Simulation summary

KZrS2 (space group R-3m) / DFT (r2SCAN) / mean Bader basin volume (K) 19.7 Å³ / mean Bader basin volume (Zr) 13.7 Å³ / mean Bader basin volume (S) 28.3 Å³
BaAu2O2 (space group I41/amd) / DFT (r2SCAN) / mean Bader basin volume (Ba) 24.4 Å³ / mean Bader basin volume (Au) 22.8 Å³ / mean Bader basin volume (O) 12.9 Å³